Computed values

| crystal | system | functional | remark | ⁶⁷Zn quadrupolar coupling constant C_Q [MHz] |
|---|---|---|---|---|
| amorphous InGaZnO4 with a low mass density of 5.53 g cm⁻³ | Zn atom (bonded to 4 O; 2.37 Å from the defect) at interstitial H (charge -1; as a hydroxyl; nearest metals Zn at 2.4 Å, Zn at 2.4 Å, Ga at 2.5 Å, In at 2.9 Å and Ga at 2.9 Å) | LAK on r2SCAN geometries | such values missed their lab check; a learned potential made the glass; metals trap two of the electrons, and in HSE06 such forms are almost never as stable as charge +1; includes a lasting rearrangement of the glass | -15.1 |